First-principles data

gas-phase NH3 activation by Pt(CH3)2 through oxidative addition to yield PtH(CH3)2(NH2)
functional: transition-state theory with Eckart tunneling on PW6B95-D3(BJ)//ωB97X-D3(BJ)
remark: the same calculation in ωB97M-V missed its lab check on rates; may be far slower at low pressure
log₁₀ of the second-order rate constant (cm³ molecule⁻¹ s⁻¹) in the infinite-pressure limit at 100 °C: -24.0
log₁₀ of the second-order rate constant (cm³ molecule⁻¹ s⁻¹) in the infinite-pressure limit at 200 °C: -21.8
log₁₀ of the second-order rate constant (cm³ molecule⁻¹ s⁻¹) in the infinite-pressure limit at 300 °C: -20.2
log₁₀ of the second-order rate constant (cm³ molecule⁻¹ s⁻¹) in the infinite-pressure limit at 400 °C: -19.1

gas-phase oxygen transfer Ru(chd)(CO)2 + N2O → RuO(chd)(CO)2 + N2, chd: 1,3-cyclohexadiene
functional: transition-state theory with Eckart tunneling on PBE0-D3(BJ)//ωB97X-D3(BJ)
remark: the same calculation in ωB97M-V missed its lab check on rates; a lower saddle may exist
log₁₀ of the second-order rate constant (cm³ molecule⁻¹ s⁻¹) in the infinite-pressure limit at 100 °C: -31.7
log₁₀ of the second-order rate constant (cm³ molecule⁻¹ s⁻¹) in the infinite-pressure limit at 200 °C: -27.8
log₁₀ of the second-order rate constant (cm³ molecule⁻¹ s⁻¹) in the infinite-pressure limit at 300 °C: -25.3
log₁₀ of the second-order rate constant (cm³ molecule⁻¹ s⁻¹) in the infinite-pressure limit at 400 °C: -23.5

the gas-phase abstraction Ru(C6H6)(chd) + CH3 → Ru(cyclo[CH2CHCHCHCHCH])(C6H6) + CH4, chd: 1,3-cyclohexadiene
functional: transition-state theory with Eckart tunneling on PBE0-D3(BJ)//ωB97X-D3(BJ)
remark: not checked against measurements
log₁₀ of the second-order rate constant (cm³ molecule⁻¹ s⁻¹) in the infinite-pressure limit at 100 °C: -16.1
log₁₀ of the second-order rate constant (cm³ molecule⁻¹ s⁻¹) in the infinite-pressure limit at 200 °C: -15.7
log₁₀ of the second-order rate constant (cm³ molecule⁻¹ s⁻¹) in the infinite-pressure limit at 300 °C: -15.3
log₁₀ of the second-order rate constant (cm³ molecule⁻¹ s⁻¹) in the infinite-pressure limit at 400 °C: -15.0

bimolecular gas-phase exchange SnCl4 + Al(CH3)3 → Sn(CH3)Cl3 + Al(CH3)2Cl
functional: transition-state theory with Eckart tunneling on PBE0-D3(BJ)//ωB97X-D3(BJ)
remark: not checked against measurements; overstated, as the saddle lies below the reactants
log₁₀ of the second-order rate constant (cm³ molecule⁻¹ s⁻¹) in the infinite-pressure limit at 100 °C: -14.0
log₁₀ of the second-order rate constant (cm³ molecule⁻¹ s⁻¹) in the infinite-pressure limit at 200 °C: -14.1
log₁₀ of the second-order rate constant (cm³ molecule⁻¹ s⁻¹) in the infinite-pressure limit at 300 °C: -14.2
log₁₀ of the second-order rate constant (cm³ molecule⁻¹ s⁻¹) in the infinite-pressure limit at 400 °C: -14.2

gas-phase reaction MoOF4 + Si(OH)(CH3)(OSiH3)2 → Mo(OSi(CH3)(OSiH3)2)(OH)F4, second reactant: a molecular model of a silanol beside a methyl; surface modeled: a low-k organosilicate
functional: transition-state theory with Eckart tunneling on PBE0-D3(BJ)//ωB97X-D3(BJ)
remark: not checked against measurements
log₁₀ of the second-order rate constant (cm³ molecule⁻¹ s⁻¹) in the infinite-pressure limit at 100 °C: -27.0
log₁₀ of the second-order rate constant (cm³ molecule⁻¹ s⁻¹) in the infinite-pressure limit at 200 °C: -24.9
log₁₀ of the second-order rate constant (cm³ molecule⁻¹ s⁻¹) in the infinite-pressure limit at 300 °C: -23.4
log₁₀ of the second-order rate constant (cm³ molecule⁻¹ s⁻¹) in the infinite-pressure limit at 400 °C: -22.4

gas-phase abstraction from SiH4 by atomic hydrogen to form SiH3 and H2
functional: transition-state theory with Eckart tunneling on r2SCAN-D4//ωB97X-D3(BJ)
log₁₀ of the second-order rate constant (cm³ molecule⁻¹ s⁻¹) in the infinite-pressure limit at 100 °C: -9.0
log₁₀ of the second-order rate constant (cm³ molecule⁻¹ s⁻¹) in the infinite-pressure limit at 200 °C: -9.1
log₁₀ of the second-order rate constant (cm³ molecule⁻¹ s⁻¹) in the infinite-pressure limit at 300 °C: -9.2
log₁₀ of the second-order rate constant (cm³ molecule⁻¹ s⁻¹) in the infinite-pressure limit at 400 °C: -9.2

the gas-phase protolysis WCl5 + (CH3)3CNH2 → W((CH3)3CNH)Cl4 + HCl
functional: transition-state theory with Eckart tunneling on PW6B95-D3(BJ)//ωB97X-D3(BJ)
remark: the same calculation in ωB97M-V missed its lab check on rates; strong spin-orbit coupling is left out
log₁₀ of the second-order rate constant (cm³ molecule⁻¹ s⁻¹) in the infinite-pressure limit at 100 °C: -17.3
log₁₀ of the second-order rate constant (cm³ molecule⁻¹ s⁻¹) in the infinite-pressure limit at 200 °C: -16.9
log₁₀ of the second-order rate constant (cm³ molecule⁻¹ s⁻¹) in the infinite-pressure limit at 300 °C: -16.5
log₁₀ of the second-order rate constant (cm³ molecule⁻¹ s⁻¹) in the infinite-pressure limit at 400 °C: -16.2

gas-phase reaction Ru(tmm)(CO)2 + Si(OH)3(Si(OH)3) → Ru(Si(OH)3)2(tmm)(CO)2, second reactant: a molecular model of an oxygen vacancy, which is an Si-Si bond; surface modeled: silica; tmm: trimethylenemethane
functional: transition-state theory with Eckart tunneling on PW6B95-D3(BJ)//ωB97X-D3(BJ)
remark: not checked against measurements; overstated, as the saddle lies below the reactants
log₁₀ of the second-order rate constant (cm³ molecule⁻¹ s⁻¹) in the infinite-pressure limit at 100 °C: -12.9
log₁₀ of the second-order rate constant (cm³ molecule⁻¹ s⁻¹) in the infinite-pressure limit at 200 °C: -13.8
log₁₀ of the second-order rate constant (cm³ molecule⁻¹ s⁻¹) in the infinite-pressure limit at 300 °C: -14.3
log₁₀ of the second-order rate constant (cm³ molecule⁻¹ s⁻¹) in the infinite-pressure limit at 400 °C: -14.6

gas-phase reaction Ru(cyclo[CHCHCHCHN])(EtCp) + Si(OH)(NH2)3 → Ru(OSi(NH2)3)(EtCp) + cyclo[CHCHCHCHNH], second reactant: a molecular model of a silanol on nitride; surface modeled: silicon nitride
functional: transition-state theory with Eckart tunneling on ωB97M-V//ωB97X-D3(BJ)
remark: not checked against measurements; another of the model's groups binds in the highest saddle, which may lie too low; part of the path wasn't followed, so the barrier may be higher
log₁₀ of the second-order rate constant (cm³ molecule⁻¹ s⁻¹) in the infinite-pressure limit at 100 °C: -27.0
log₁₀ of the second-order rate constant (cm³ molecule⁻¹ s⁻¹) in the infinite-pressure limit at 200 °C: -24.8
log₁₀ of the second-order rate constant (cm³ molecule⁻¹ s⁻¹) in the infinite-pressure limit at 300 °C: -23.3
log₁₀ of the second-order rate constant (cm³ molecule⁻¹ s⁻¹) in the infinite-pressure limit at 400 °C: -22.3

gas-phase abstraction from Al(CH3)2Cl by atomic hydrogen to form Al(CH2)(CH3)Cl and H2
functional: transition-state theory with Eckart tunneling on PW6B95-D3(BJ)//ωB97X-D3(BJ)
log₁₀ of the second-order rate constant (cm³ molecule⁻¹ s⁻¹) in the infinite-pressure limit at 100 °C: -13.7
log₁₀ of the second-order rate constant (cm³ molecule⁻¹ s⁻¹) in the infinite-pressure limit at 200 °C: -13.1
log₁₀ of the second-order rate constant (cm³ molecule⁻¹ s⁻¹) in the infinite-pressure limit at 300 °C: -12.6
log₁₀ of the second-order rate constant (cm³ molecule⁻¹ s⁻¹) in the infinite-pressure limit at 400 °C: -12.3

gas-phase CH4 activation by Ru(CO)3 through oxidative addition to yield RuH(CH3)(CO)3
functional: transition-state theory with Eckart tunneling on ωB97M-V//ωB97X-D3(BJ)
remark: this method missed its lab check on rates; part of the path wasn't followed, so the barrier may be higher; overstated, as the saddle lies below the reactants; may be far slower at low pressure
log₁₀ of the second-order rate constant (cm³ molecule⁻¹ s⁻¹) in the infinite-pressure limit at 100 °C: -13.0
log₁₀ of the second-order rate constant (cm³ molecule⁻¹ s⁻¹) in the infinite-pressure limit at 200 °C: -13.0
log₁₀ of the second-order rate constant (cm³ molecule⁻¹ s⁻¹) in the infinite-pressure limit at 300 °C: -13.0
log₁₀ of the second-order rate constant (cm³ molecule⁻¹ s⁻¹) in the infinite-pressure limit at 400 °C: -12.9

gas-phase reaction HfCl4 + Si(OCH3)(OSiH3)3 → Hf(OSi(OSiH3)3)Cl3 + CH3Cl, second reactant: a molecular model of a methoxy group; surface modeled: silica
functional: transition-state theory with Eckart tunneling on ωB97M-V//ωB97X-D3(BJ)
remark: not checked against measurements; another of the model's groups binds in the highest saddle, which may lie too low
log₁₀ of the second-order rate constant (cm³ molecule⁻¹ s⁻¹) in the infinite-pressure limit at 100 °C: -36.0
log₁₀ of the second-order rate constant (cm³ molecule⁻¹ s⁻¹) in the infinite-pressure limit at 200 °C: -31.9
log₁₀ of the second-order rate constant (cm³ molecule⁻¹ s⁻¹) in the infinite-pressure limit at 300 °C: -29.2
log₁₀ of the second-order rate constant (cm³ molecule⁻¹ s⁻¹) in the infinite-pressure limit at 400 °C: -27.2